Computed values

r²SCAN predicts that Ti_Ta in a-Ta$_{75}$Si$_{25}$ (site-averaged) (remark: a learned potential made the glass) has a Bader partial charge of titanium of 1.09 e, a QTAIM atomic volume of Ti of 10.5 Å^3, a magnetic moment of the titanium atom, m(Ti) of 0.0 μB and a minimum interatomic distance to Ti of 2.48 Å.
LAK on r2SCAN geometries predicts that an O atom (bonded to 1 In, 1 Ga and 1 Zn at 1.84 to 2.09 Å) in amorphous InGaZnO$_4$ with a low mass density of 5.24 g cm⁻³ (no defects, quench #5) (remark: such values missed their lab check; a learned potential made the glass) has a ¹⁷O NMR quadrupolar coupling parameter C_Q of 3.45 MHz.
HISS gives a regular Si-N bond near the interface of Si3N4 on the polar faces of GaN (1.1 Å into the amorphous Si3N4 from interface 2, the N face, (000-1), of GaN against Si3N4, total charge 0, reaction: Si-N + H2O → Si-OH + H-N) (remark: one path at one site in one model; the bonds that change differ from those named; an end point may not be fully relaxed; may include a change elsewhere in the stack; the path dips below its end; not checked against measurements) a reaction energy, ΔE of -0.37 eV.
B2GP-PLYP-D3(BJ)//ωB97X-D3(BJ) predicts that the gas-phase dissociative ionization e⁻ + PMe2(OSiMe3) → PMe(OSiMe3)⁺ + CH3 + 2 e⁻ (remark: not checked against measurements) has a thermochemical reaction threshold ΔE(0 K) of 9.78 eV.
r²SCAN predicts that wz-GaN:Li,Hf with 12.5% Li and 25% Hf as percentages of all cation sites (zero external stress, random alloy modelled by one Ga$_{30}$Hf$_{12}$Li$_6$N$_{48}$ SQS) (remark: not checked against measurements) has an ε$_{11}$^S (static, ⊥ c) of 10.64 and a κ$_{33}$ (static, fixed strain) of 16.20.
r2SCAN-D4//ωB97X-D3(BJ) gives the gas-phase ion-pair formation e⁻ + Rh(CNMe) → Rh⁺ + CNMe⁻ (as loosely held pieces) + e⁻ (CNMe: methyl isocyanide) (remark: not checked against measurements; an atom's spin-orbit lowering may be too small) a thermochemical reaction threshold ΔE(0 K) of 10.13 eV.
r2SCAN+rVV10 predicts that the reaction Si-O + H2O → Si-OH + H-O of one molecule with one Si-O bond in a-SiO_x with x = 1.75 (simulation cell: Si$_{40}$O$_{70}$) (state: pre-reaction complex, site: one bond selected for low TS energy, length: 1.63 Å, attacked Si neighbours: 4 O, leaving O neighbours: 2 Si, bond angle at leaving O: 137°) (remark: the glass is a bond-switching model) has a r(Si_attacked–O_leaving) of 1.63 Å, a separation between the Si under attack and the incoming molecule's O of 5.46 Å, an interatomic distance between the reacting molecule's O and the migrating H of 0.97 Å and a distance d(O–H) between the leaving and transferred atoms of 4.45 Å.
B3LYP-D4/C-PCM predicts that the aqueous cleavage of the Si-H bond of Si-H at a corner of a ten-atom cage cut from silicon and capped with H, as on a (111) face (a cluster model of silicon) by OH⁻ (3 additional explicit H₂O, etchant at 1 mol L⁻¹, associative reaction path) (remark: this method missed its lab check) has a Gibbs energy change at 25 °C on going from the structure at the foot of the ωB97M-V barrier to the one at its top of 108.3 kJ/mol.